Computed values

According to PBEsol, Sn3Pb3S2Se4 (space group C2) (+1% biaxial strain in the (010) plane, other dimensions held) has a theoretical E$_{gap}$ of 0.00 eV.

At the evGW0@r²SCAN level, tetragonal Al$_{6}$PAs$_{5}$ (space group P$\bar{4}$m2) (pressurized to 3 GPa) shows a theoretical E$_{gap}$ of 1.96 eV.